tetragonal Pt<sub>12</sub>RhIr<sub>2</sub> (I4/m) | DFT-LDA (remark: doubtful: it includes the strain energy of another functional's geometry) | mixing enthalpy with respect to I4/m RhPt<sub>4</sub> and I4/m IrPt<sub>4</sub>: -1.341 meV per atom